DFT results

DFT-PBEsol predicts that a neutral Ge antisite on the Cr site in CrNiGe in Cmcm (24-atom supercell, elemental reference states) has a formation energy of 0.98 eV.

r²SCAN+rVV10 gives a neutral vacancy on the Co sublattice in CoFe in P$\bar{6}$m2 (36-site supercell, μ_Co at the Co-rich limit) (remark: doubtful: it includes the strain energy of another functional's geometry) a formation energy of 1.68 eV.

BEEF-vdW gives a neutral Mo antisite on the Al site in MoNi$_{6}$Al in P4/mmm (32-atom supercell, elemental reference states) (remark: doubtful: it includes the strain energy of another functional's geometry) a formation energy of 2.98 eV.

r²SCAN+rVV10 gives a neutral H interstitial defect in RuNi$_{6}$Zn in P4/mmm (32-atom supercell, elemental reference states) (remark: doubtful: it includes the strain energy of another functional's geometry) a formation energy of -0.10 eV.

DFT-HSE06 gives a neutral Mg-on-Ru antisite in MgRu2Ge2 in P4/mbm (30-atom cell, from the pure elements) (remark: doubtful: it includes the strain energy of another functional's geometry) a formation energy of 1.26 eV.

DFT-PBEsol predicts that a neutral vacancy on the Ga sublattice in Ti$_{3}$GaC in Pm$\bar{3}$m (40-atom supercell, elemental reference states) has a formation energy of 4.15 eV.

DFT-r2SCAN gives a neutral Mo vacancy (site 1 of 4) in WMo7 in P4/mmm (32-atom cell, W-rich) (remark: doubtful) a formation energy of 3.06 eV.

DFT-HSE06 predicts that a neutral vacancy on the Cd sublattice (site 2 of 3) in Cd$_{3}$Hg$_{3}$S$_{5}$Se in P1 (36-atom supercell, elemental reference states) (remark: doubtful: it includes the strain energy of another functional's geometry) has a formation energy of 4.43 eV.

DFT-PBEsol predicts that a neutral Li interstitial defect in SrZrGeO$_{5}$ in C2/c (32-atom supercell, elemental reference states) has a formation energy of 0.52 eV.

DFT (LDA) gives a neutral Si vacancy (site 4 of 6) in SnSi3C in Cm (30-atom cell, from the pure elements) (remark: doubtful: this method may have relaxed the cell to another structure than the given one) a formation energy of -1.03 eV.

DFT-HSE06 predicts that a neutral vacancy on the Bi sublattice in Sc$_{10}$Ga$_{3}$Bi$_{3}$ in P$\bar{6}$2m (32-atom supercell, elemental reference states) (remark: doubtful: it includes the strain energy of another functional's geometry) has a formation energy of 3.24 eV.

DFT (LDA) gives a neutral vacancy on the Ir sublattice in Hf$_{5}$IrNi$_{2}$ in Fmmm (32-atom supercell, elemental reference states) (remark: doubtful: it includes the strain energy of another functional's geometry) a formation energy of 4.72 eV.